Calculated properties

PBEsol predicts that Ar at a Σ = 13 (431)[-111] symmetric tilt GB in body-centred cubic Mo (solute concentration at the boundary of 1 atom/1.01 nm²) (remark: the same calculation in r2SCAN missed its lab check) has a minimum segregation energy over all sites, relative to a substitutional site in bulk Mo (negative if bound) of -1.54 eV.